Calculated properties

| crystal | symmetry | case | method | remark | electron affinity χ [eV] | experiment |
|---|---|---|---|---|---|---|
| scheelite-type ZrSiO₄ | - | (001) facet, film 7.8 angstroms in thickness | GGA-PBEsol | - | 3.30 | - |
| rhombohedral Bi2Se3 | R-3m | sheet, 1 layer | LDA | - | 5.36 | - |
| Hf2ZrS2Se4 | Cm | sheet, 1 layer | LDA | - | 5.31 | - |
| α-GeTe | No. 160 | (112̄0) facet, film 12.5 angstroms in thickness | HSE06@PBE | - | 3.91 | GeTe (R3m): electron affinity = 4.2 eV (2e+20 carriers per cm³, from Al-Al2O3-GeTe junction, tunnelling) |
| InGa₂As₃ | No. 44 | (100) facet, film 6.1 angstroms in thickness | HSEsol | - | 4.63 | - |
| Sb₄SeSTe₄ | - | ultrathin sheet | GGA-PBEsol | doubtful | 4.77 | - |
| Hf₃ZrO₈ | No. 71 | (010) facet, film 10.3 angstroms in thickness | GGA-PBE | - | 4.36 | - |
| Hf₃SnSe₂S₆ | No. 12 | ultrathin sheet, 1 ML | r2SCAN+rVV10 | - | 6.26 | - |
| PtS₂ | No. 164 | ultrathin sheet, 1 ML | LDA | - | 4.76 | - |
| HAlO₂ | - | ultrathin sheet | PBE+D4 | - | 0.68 | - |
| ScAl5N6 | C2/m | (010) surface, 13.2 Å film | LAK | - | 3.47 | - |
| In2SeS | - | sheet | HSE06 | - | 3.96 | - |